DFT results

Compound & Symmetry & Case & Theory & Remark & Total energy minus that of the C2 configuration in which 50% of pairs are unlike [meV/atom] \\
\hline
Hg2Ge2PAs3 & C2 & C2 order with 42% unlike pairs & DFT (PBEsol) & - & 3.775 \\
Cu2B2SSe3 & Pc & - & MS0 & doubtful: it includes the strain energy of another functional's geometry & 4.299 \\
Ag2B2SSe3 & C2 & C2 order with 33% unlike pairs & DFT-LDA & doubtful: it includes the strain energy of another functional's geometry & 3.338 \\